Within HSE, Cl on O's site in ZrSiO4 in I41/amd (remark: this method missed its lab check) is found to have a highest stable charge state of 1 e and a lowest stable defect charge state of -1 e.
A C atom (bonded to H and 2 N; one of 3 alike) of gaseous tris(N,N'-diisopropylformamidinato)indium (In(iPr-fmd)3) (molecule in isolation) was studied in HSE06 ΔSCF on r²SCAN+rVV10 geometries (remark: its lab check passed, but lacked some of these elements), where its C 1s core-electron binding energy (CEBE) relative to vacuum after calibration to a single measured line equals 291.46 eV and its XPS chemical shift of C 1s vs. C bonded to 4 H in CH₄(g) equals 0.62 eV.
A P–vacancy defect pair (P_Si–V_O) in low quartz (O₂Si) (overall spin moment 1 μB when the defect charge is 0, 0 μB when it is -1, metastable arrangement when it is -1) was studied in r²SCAN (remark: such barriers missed their lab check, and real ones can be far lower), where its classical electron-capture energy barrier from the crossing of the configuration-coordinate curves, initial charge 0 equals 0.00 eV and its activation barrier for capture of an electron at charge 0, Marcus model equals 0.00 eV.
MoOI₃ on Si-terminated hexagonal MoSi₂(10-11) was studied in optB88-vdW//rev-vdW-DF2 (remark: the same calculation in rev-vdW-DF2 missed its lab check; the surface itself rearranges), where its adsorption energy ΔE_ads (exothermic negative) equals -3.68 eV and its formation energy relative to Mo(s), HI(g), H₂O(g) and H₂(g) equals -4.75 eV.
Within r²SCAN+rVV10, a stack of h-BN on monolayer MoS2 (interface (1)) (remark: the same calculation in HSE06 missed its lab check) is found to have a valence band offset (VBM of monolayer MoS2 less that of h-BN) of 0.11 eV and a conduction band offset (CBM of h-BN less that of monolayer MoS2) of 2.89 eV.
a Si dangling bond (backed by two O and one Si) near the interface of SiO2 on Si(110) (1.4 Å into the amorphous SiO2 from interface 1, total charge 0, reaction: Si-H + H2O → Si-OH + H2) was studied in r²SCAN (remark: one path at one site in one model; the products have a lower arrangement; not checked against measurements), where its ΔE of the final state (reference: passivated site alone at q = 0 and free H₂O) equals -0.51 eV.
gaseous Pd(hfac)2⁺ (doublet, cation of: bis(hexafluoroacetylacetonato)palladium) was studied in ωB97X-D3(BJ), where its shortest Pd–O bond length (central atom to ligand) equals 1.935 Å, its maximum Pd–O distance (central atom to ligand) equals 2.036 Å, its smallest oxygen–palladium–oxygen angle equals 88 degrees and its largest angle subtended at Pd by two O atoms equals 178 degrees.
The reaction O-H* + O-MoF5* → (O)2MoF4* + HF (later ligand exchange; following O-H* + MoF6 → O-MoF5* + HF; the grafted Mo is bonded to one O and one OH of the surface) on amorphous InGaZnO4 with 6.9 OH per nm² (1.16 nm² cell) was studied in RPBE//r²SCAN+rVV10 (remark: not checked against measurements; one patch of a glass that a learned potential made), where its ΔE to the non-interacting products (reaction energy) equals 0.30 eV, its energy of reaction to the separated products, best of the sites examined equals -0.22 eV, its ΔE_rxn (adsorbed products, before desorption) equals 0.16 eV and its E_des of the gaseous product equals 0.15 eV.
A Fe interstitial defect in AlN (defect conc. 1E20/cm³, zero charge, 2 unpaired e⁻, directional avg.) was studied in HSE06 (partly with r²SCAN force constants) + T-matrix and Boltzmann transport (remark: the same calculation in r2SCAN missed its lab check; leaves out scattering by the defect's spin or reorientation), where its phonon thermal conductivity at 300 K including only the defect's force-constant perturbation and not its mass equals 194 W m-1 K-1.
Within r²SCAN, an O atom (bonded to 1 Ga and 3 Zn; 3.88 Å from the defect) at interstitial H (charge -1; as a hydroxyl; nearest metals Ga at 2.4 Å, Zn at 2.4 Å, Zn at 2.6 Å, Zn at 2.7 Å and Zn at 2.9 Å) in a-InGaZnO (In:Ga:Zn = 2:1:2) (remark: such values missed their lab check; a learned potential made the glass; metals trap two of the electrons, and in HSE06 such forms are almost never as stable as charge +1; includes a lasting rearrangement of the glass) is found to have a C_Q(¹⁷O) of 1.41 MHz and a quadrupolar asymmetry parameter η_Q of 0.77.
Within PBE0-D3(BJ)//ωB97X-D3(BJ), the product complex of the gas-phase ligand exchange InF3 + Zn(C2H5)2 → In(C2H5)F2 + Zn(C2H5)F (singlet) (remark: not checked against measurements) is found to have a 298 K enthalpy referenced to the isolated reactants of -243.9 kJ/mol.
the product complex (PC) of SiCl₃(CH₂CH₂CH₃)(g) + Si(OSiH₃)₃(g) → SiCl₂(CH₂CH₂CH₃)(g) + SiCl(OSiH₃)₃(g) (doublet; second reactant: a molecular model of an E′ centre, which is a threefold Si with an unpaired electron; surface modeled: silica) was studied in PW6B95-D3(BJ)//ωB97X-D3(BJ) (remark: not checked against measurements), where its 298 K enthalpy referenced to the isolated reactants equals -62.9 kJ/mol.
Randomly distributed substitutional Ru on Rh sites in AlRh in #221 (defect-to-lattice-site ratio 2.8:100, corresponding to 6% of the rhodium positions) was studied in GGA-PBEsol, where its RMS atomic displacement from lattice sites equals 0.01 Å and its largest principal strain against the perfect crystal at equal volume (in any cell, uncertain by up to 2 points) equals 0.1 %.
Within PBEsol on r²SCAN+rVV10 geometries, an isolated slab of 6 cation layers cut parallel to the (100) plane of β-Ga₂O₃ (space group C2/m) (indexed using lattice parameters 12.2, 3.0 and 5.8 Å, 2×1 simulation cell, 2 HF per 35 Å² added to each of the two surfaces) (remark: not checked against measurements) is found to have a surface energy per unit area (mean of both faces, relative to the crystal and free HF at 0 K) of -0.25 J m-2, an energy relative to the bulk β (C2/m) phase and free HF at 0 K of -46.5 meV per cation and an E_ads per HF on the clean slab (negative if exothermic) of -0.930 eV.
An O atom (bonded to 4 Zn; 3.39 Å from the defect) at an O vacancy (charge 0; the missing O was bonded to 1 In and 4 Zn; nearest metals Zn at 1.7 Å, Zn at 1.7 Å, In at 2.3 Å, Zn at 2.3 Å and Zn at 2.4 Å) in indium zinc oxide (amorphous, 1 In per 5 Zn) was studied in LAK on r²SCAN geometries (remark: such values missed their lab check; a learned potential made the glass; it may ionize in a larger cell), where its C_Q(¹⁷O) equals -2.76 MHz.
TiBr₂* + H* → TiBr* + HBr* on Al-terminated Al₃Ti(110) was studied in harmonic transition-state theory on rev-vdW-DF2 (remark: this method missed its lab check on barriers; the program warned about an electronic state), where its log10 of the reverse rate constant in s⁻¹ at 300 °C, per site at unit coverages equals 10.7.
Cu single atom on free-standing 1L h-BN with a 5-7-7-5 Stone-Wales defect (adsorbed state for incidence from below) was studied in r²SCAN+rVV10 (remark: this method missed its lab check; the atom heals the defect), where its height above the mid-plane of the sheet equals -2.19 Å.
Dicarbonyl(methylcyclopentadienyl)(nitrosyl)molybdenum adsorbed on amorphous TiO₂ surface with an OH density of 4.1 nm⁻² (1.46 nm² supercell, gas pressure 10 Pa) was studied in transition-state theory on r²SCAN+rVV10 (remark: not checked against measurements; one patch of a glass that a learned potential made), where its log10 of the equilibrium site occupancy (fraction of sites) by the intact molecule at 250 °C, neglecting reactions equals -5.4.
Within DD-r²SCAN, a Cu-on-Hf substitution in monoclinic HfO₂ in #14 (net magnetization 2 μB (q = +1), 1 μB (q = 0)) (remark: the same atoms are lower as another defect; the spin is unsure; such values missed their lab check) is found to have a vertical optical emission energy, conduction band to defect, charge +1 before capture of 4.63 eV.
the reactant complex of the gas-phase abstraction Ru(PhEt)(chd) + CH3 → Ru(cyclo[C(CHCH3)CHCHCHCHCH])(chd) + CH4 (doublet; PhEt: ethylbenzene, chd: 1,3-cyclohexadiene) was studied in ωB97X-D3(BJ), where its interatomic distance R(C-H) for the bond cleaved during the reaction equals 1.10 Å, its Mayer bond order (MBO) of the C–H bond cleaved during the reaction equals 0.94, its r_C–H (bond formed during the reaction) equals 2.82 Å and its Mayer bond order (MBO) of the C–H bond created during the reaction equals 0.02.
the gas-phase dissociative ionization e⁻ + ZrCp2Cl2 → ZrCp2Cl + Cl⁺ + 2 e⁻ was studied in r²SCAN-D4//ωB97X-D3(BJ) (remark: not checked against measurements), where its thermochemical reaction threshold ΔE(0 K) equals 17.40 eV.
the capture of a free electron by vapor-phase SiH₃(OH) with dissociation to SiH₃⁻ + OH was studied in ωB97M-V//ωB97X-D3(BJ) (remark: not checked against measurements), where its thermochemical reaction threshold ΔE(0 K) equals 3.81 eV.
Within r²SCAN, interstitial Cu in NbB2 in P6/mmm (remark: not checked against measurements; the ideal crystal is unstable in this method; it pushes an atom of B off its site) is found to have a heat of solution of Cu from bulk copper of 6.04 eV.
a pair of neutral Cl and Pb atoms in vacuum (state: lowest found, energy reference: free atoms) was studied in scalar-relativistic PBE0 (remark: not checked against measurements; lacks spin-orbit coupling, which matters here), where its pair potential V(r) at r = 1.6 Å equals 12.13 eV, its pair potential V(r) at r = 1.8 Å equals 2.724 eV, its pair potential V(r) at r = 2 Å equals -1.527 eV and its pair potential V(r) at r = 2.2 Å equals -3.259 eV.